Within B3LYP, Ca7Zn24GeO32 in P1, #1 (spin-restricted) is found to have an E_form of -1.91 eV/atom.
BiIn2AsS6 in P2_1, #4 was studied in DFT (r2SCAN), where its r2SCAN-calculated ε_inf equals 8.51.
Interstitial F in Ni5Si2 in Cccm was studied in DFT (r2SCAN), where its F–host binding energy for a single guest atom equals 0.41 eV, its partial atomic volume of a single added F atom equals 8.5 Å3 and its change in total magnetization of the cell upon insertion of one F atom equals 0.00 μB.
the Sc5In(0 0 1) surface in Cmmm, #65 was studied in DFT (r2SCAN), where its E_surf equals 1.22 J m-2.
Au2TiAl in Fm-3m was studied in r2SCAN+rVV10, where its theoretical bandgap energy equals 0.00 eV.
Within DFT (r2SCAN), the ErPtGa(2 1 0) surface in Pnma, #62 is found to have a r²SCAN adsorption energy of H of -0.61 eV, a r²SCAN adsorption energy of S of -2.279 eV and a difference in adsorption energies (H minus S) at the r²SCAN level of 1.67 eV.
Within DFT (r2SCAN), K2PdC2 in P-3m1 is found to have a D_calc of 2.91 g cm⁻³, a decomposition energy ΔEd (compound minus competing phases) of -25 meV atom⁻¹ and an E_coh of 4.27 eV/atom.
the Sb3AsS6(0 1 0) surface in Pmc2_1, #26 was studied in r2SCAN+rVV10 (remark: a learned potential puts a cut that couldn't be used 0.07 J/m² lower), where its EA (semi-local DFT) equals 5.43 eV and its semilocal ionization energy equals 6.46 eV.